Computed values

[optB86b-vdW] Hg3(BF4)F (C2): calculated least direct gap = 1.02 eV
[r2SCAN+rVV10] monoclinic NaBePO4 (sodium beryllium phosphate) (#14): density = 2.71 g/cm³, energy above competing phases = 32 meV/atom, cohesive energy = 5.53 eV/atom; vs experimental value: NaBePO4 (beryllonite, P21/c): density = 2.8 g/cm³ (single crystal, given as specific gravity)
[DFT-HSE06] AlGePo (R-3m): calculated least direct gap = 0.62 eV
[r2SCAN+rVV10] trigonal MoSe2 (molybdenum diselenide) (#157): density = 6.68 g/cm³, energy above competing phases = 152 meV/atom, cohesive energy = 4.41 eV/atom; vs experimental value: MoSe2 (2H, P63/mmc): density = 6.9 g/cm³; MoSe2 (P63/mmc): cohesive energy = 4.55 eV per atom (heats of formation)
[linear response in PBEsol] YSn2 (Cmmm): electron-phonon coupling λ = 0.42
[Boltzmann equation in PET-MAD, on a structure that the potential relaxed and DFT didn't] trigonal BaAs2O6 (#162), temperature: 300: share of the lattice thermal conductivity that is tunnelling between modes at 300 K by the Boltzmann equation in a learned potential = 3 %, share of the heat-carrying phonons' scattering that is by four-phonon collisions at 300 K by the Boltzmann equation in a learned potential = 4 %, free path beyond which half of the heat is carried at 300 K by the Boltzmann equation in a learned potential = 21.8 nm
[r2SCAN+rVV10] orthorhombic Ag3TeI (#59): calculated band gap = 0.4 eV
[DFT-r2SCAN] orthorhombic YRuH3 (#63): density = 6.39 g/cm³, energy above competing phases = 17 meV/atom, cohesive energy = 4.04 eV/atom, states at Fermi level = 0.33 per eV per atom